First-principles data

non-crystalline InGaZnO₄ formed by cooling at 3 kelvin per picosecond, Ga atom (neighbours O at 1.88, 1.89, 1.92, 1.98 and 2.08 Å; nearest metal Zn at 2.87 Å), pristine structure from quench run 1; HSE06 ΔSCF on r2SCAN geometries (remark: not checked against measurements; a learned potential made the glass); core-level Ga 2p binding-energy shift (relative to its element's mean in the defect-free film): 0.03 eV
monoclinic Ga₂O₃, Be incorporated on the Ga sublattice, charge -1, on the Ga site with 4 O at 1.84 to 1.87 Å, atom: Ga with 4 O at 1.83 to 1.87 Å, 2.9 Å from the defect; HSE06 ΔSCF on r2SCAN geometries (remark: such values missed their lab check, which had only other elements); core-level Ga 2p binding-energy shift (relative to the same site in the perfect crystal): -0.42 eV; core-level Ga 2p binding-energy shift (relative to the mean over Ga's sites in the perfect crystal): -0.38 eV